DFT results

At the rev-vdW-DF2//r²SCAN+rVV10 level, H2 adsorbed on methyl-modified amorphous SiO2 (SiOCH surrogate, 2.8 Si-CH3 and 1.4 OH groups/nm²) with O-H* converted to O-MoO2Br* by MoO2Br2 through HBr elimination (1.45 nm² cell) (remark: not checked against measurements; one patch of a glass that a learned potential made; the slab may have a lower form) shows a ΔE_ads for the molecularly adsorbed state (negative = stable) of -0.06 eV.
According to harmonic transition-state theory on optB88-vdW//rev-vdW-DF2, *CHC → *C2 + *H on the Al/Ni-terminated NiAl(110) facet (remark: the same calculation in rev-vdW-DF2 missed its lab check on barriers) has a lg(k_fwd/s⁻¹) at 200 °C of 0.5, a lg(k_fwd/s⁻¹) at 300 °C of 2.7, a lg(k_fwd/s⁻¹) at 400 °C of 4.3 and a log10 of the reverse rate constant in s⁻¹ at 300 °C, per site at unit coverages of 4.4.
According to r²SCAN, an O atom (neighbours Zn at 2.01 Å (which has 4 O), Zn at 2.10 Å (4 O), In at 2.13 Å (4 O), In at 2.28 Å (6 O); 2.85 Å from the defect) at an O vacancy (charge 0; the missing O was bonded to 1 In, 1 Ga and 2 Zn; nearest metals Ga at 1.6 Å, Zn at 1.8 Å, In at 2.2 Å, Zn at 2.6 Å and Ga at 3.5 Å) in amorphous InGaZnO4 with a low mass density of 5.53 g cm⁻³ (remark: not checked against measurements; a learned potential made the glass; with the core hole its sign may differ) has an initial-state contribution to the O 1s binding energy shift from the average over O atoms in the defect-free film of 0.66 eV and a defect-induced initial-state shift in the O 1s binding energy of the same atom of 0.29 eV.
According to r²SCAN, V_{Rh}-mediated Sn_{Rh} diffusion in fcc rhodium (path: the lowest for long-range travel) has a migration barrier of 2.04 eV.